1. (101) facet of SiO2 in the α-cristobalite phase capped with 4.9 OCH3 per nm², reacted EtSH (split into C3H8S (with CH3 from the slab, with no bond to the surface) and H (on O)), coverage = 0.61/nm2: r2SCAN on r2SCAN+rVV10 geometries (remark: other products may be lower) shift of the vacuum level by the adsorbate (relative to the adsorbate-free surface) 0.06 eV